Relaxed structures from a DFT study of a free-standing (111) film of 5 cation layers cut from monoclinic (P21/c) HfO2; with 4 × (O added as a peroxide) on each face per 49 Å² cell

They can include metastable forms, forms that only their symmetry keeps from distorting, and reference structures, such as a clean host or a free molecule. Many lattices were held, and may come from another functional. Learned potentials proposed many of the starting structures, and made any amorphous part.

A film (20 Hf and 48 O atoms), relaxed in r2SCAN+rVV10:
68
Lattice="7.2621 0 0 -3.1046 6.6914 0 0 0 28.6" pbc="T T F"
O 1.146 6.595 7.024
O 2.95 2.493 7.25
O 4.31 5.449 7.34
O 1.481 5.287 7.647
O -0.062 1.39 7.678
O -1.616 5.94 7.669
O -0.906 2.584 7.889
Hf 5.382 0.745 8.491
Hf 1.858 1.132 8.519
O 3.71 2.16 8.486
Hf 3.289 4.267 8.722
Hf -0.209 4.55 8.804
O 1.36 3.235 9.183
O 5.186 4.235 9.435
O 0.104 6.518 9.545
O 3.06 6.032 9.749
O 5.438 1.661 10.354
O 1.136 1.013 10.492
O 3.252 3.533 10.815
O -0.121 4.345 10.961
Hf 5.221 3.411 11.343
Hf 1.422 2.945 11.39
Hf 6.502 0.259 11.56
Hf -0.449 6.458 11.607
O -2.333 5.537 12.003
O 1.536 6.452 12.148
O -0.447 2.177 12.414
O 2.458 1.527 12.598
O 1.773 3.915 13.166
O 4.671 3.27 13.38
O -0.402 5.671 13.604
O 3.459 6.637 13.792
Hf 1.576 5.675 14.143
Hf -2.276 5.212 14.228
Hf 2.819 2.509 14.373
Hf 6.23 2.045 14.457
O 4.346 1.083 14.809
O 0.945 2.049 14.997
O 3.134 4.451 15.221
O -1.229 3.806 15.434
O -1.915 6.193 16.003
O 0.99 5.544 16.186
O 6.269 1.268 16.453
O 2.876 2.184 16.598
Hf 4.407 0.769 17.04
Hf 0.991 1.262 16.994
Hf -0.878 4.775 17.21
Hf 2.584 4.309 17.257
O 0.664 3.375 17.64
O 4.553 4.187 17.785
O 2.512 0.017 18.109
O 2.366 6.059 18.247
O 4.745 1.689 18.851
O 0.439 1.203 19.055
O 2.62 3.485 19.166
O -0.816 4.486 19.417
Hf 0.752 3.171 19.796
Hf 4.517 3.454 19.878
Hf 5.527 0.284 20.11
O 4.095 5.56 20.114
Hf -1.315 6.589 20.081
O 1.449 5.136 20.712
O 2.159 1.78 20.931
O 0.605 6.33 20.922
O -0.938 2.434 20.954
O 3.496 2.271 21.26
O -2.407 5.227 21.351
O 6.659 1.126 21.576

A film (20 Hf and 48 O atoms), relaxed in r2SCAN+rVV10:
68
Lattice="7.2621 0 0 -3.1046 6.6914 0 0 0 28.7" pbc="T T F"
O 2.573 0.166 6.994
O 2.982 2.699 7.394
O 2.871 5.717 7.371
O -1.373 5.859 7.688
O -0.149 1.346 7.931
O 1.55 5.304 7.882
O -0.962 2.569 8.006
Hf 1.832 1.131 8.586
O 3.676 2.15 8.587
Hf 5.263 0.639 8.657
Hf -0.262 4.52 8.92
Hf 3.14 4.198 8.955
O 1.314 3.171 9.376
O 5.122 4.314 9.494
O 0.146 6.547 9.694
O 2.969 5.986 9.954
O 5.499 1.663 10.437
O 1.109 0.929 10.666
O 3.231 3.443 10.965
O -0.168 4.331 11.07
Hf 1.363 2.878 11.545
Hf 5.197 3.395 11.466
Hf 6.501 0.246 11.706
Hf -0.475 6.436 11.731
O -2.372 5.483 12.141
O 1.504 6.494 12.299
O -0.476 2.179 12.552
O 2.396 1.487 12.766
O 1.762 3.907 13.278
O 4.646 3.233 13.497
O -0.426 5.621 13.726
O 3.445 6.629 13.924
Hf 1.546 5.663 14.266
Hf -2.305 5.186 14.356
Hf 2.79 2.494 14.507
Hf 6.195 2.027 14.596
O 4.312 1.065 14.949
O 0.909 2.063 15.138
O 3.107 4.44 15.347
O -1.283 3.782 15.575
O -1.928 6.188 16.12
O 0.96 5.524 16.313
O 6.241 1.241 16.584
O 2.847 2.173 16.731
Hf 0.961 1.25 17.125
Hf 4.373 0.751 17.171
Hf -0.911 4.763 17.341
Hf 2.549 4.296 17.385
O 0.628 3.361 17.772
O 4.516 4.19 17.918
O 2.48 0.004 18.24
O 2.325 6.043 18.381
O 4.717 1.68 18.977
O 0.407 1.188 19.185
O 2.586 3.47 19.294
O -0.851 4.472 19.548
Hf 0.719 3.158 19.927
Hf 4.482 3.442 20.007
Hf 5.493 0.274 20.241
O 4.058 5.547 20.247
Hf -1.351 6.575 20.213
O 1.415 5.123 20.842
O 2.126 1.766 21.062
O -0.97 2.416 21.084
O 0.57 6.316 21.051
O 3.464 2.255 21.388
O 4.82 5.213 21.483
O 6.631 1.109 21.706
